DFT results

Calculations on In_Si at the vacancy-type Frank partial in Si in Fd-3m (Burgers vector 1/3⟨111⟩, line along ⟨110⟩, fault plane (111), core structure: 5/7 ring, with every atom fourfold, one defect per 15.4 Å of line) with HSE06 on r2SCAN geometries (remark: the same calculation in r2SCAN missed its lab check) yield a defect–dislocation binding energy at midgap EF, q = +1 at the core and q = -1 in the bulk, positive for attraction of 1.16 eV, a defect–dislocation binding energy for q = 0, positive for attraction of 1.53 eV and a defect–dislocation binding energy for q = -1, positive for attraction of 1.04 eV. With DFT-r2SCAN, we obtain for interstitial Li at the Si-core 90° Lomer dislocation in CSi in F-43m (Burgers vector 1/2⟨110⟩, line along ⟨110⟩, glide plane (001), core structure: 5/7 ring, one defect per 12.3 Å of line) (remark: this method missed its lab check in Si; the crystal between the cell's cores is strongly sheared) an Eb to the dislocation (Eb > 0 attractive), EF − E_VBM = 0.34 eV of 1.65 eV and an Eb to the dislocation (Eb > 0 attractive), EF − E_VBM = 1.66 eV of 1.65 eV. With HSE06 on r2SCAN geometries, we obtain for interstitial O at the As core of the Lomer edge dislocation in GaAs in F-43m (Burgers vector 1/2⟨110⟩, line along ⟨110⟩, glide plane (001), core structure: 5/7 ring, one defect per 16.0 Å of line) (remark: the same calculation in r2SCAN missed its lab check in Si; may be much too strong, as the cell's other dislocations add to the shear; the crystal between the cell's cores is strongly sheared) a defect–dislocation binding energy for q = 0, positive for attraction of 1.39 eV. Calculations on S on P's site at the perfect screw dislocation in InP in F-43m (Burgers vector 1/2⟨110⟩, line along ⟨110⟩, core structure: glide set, reconstructed with a double period, one defect per 16.7 Å of line) with HSE06 on r2SCAN geometries (remark: the same calculation in r2SCAN missed its lab check in Si; the core shifts or is rebuilt, so it depends on the defects' spacing) yield a defect–dislocation binding energy for q = +1, positive for attraction of 0.42 eV.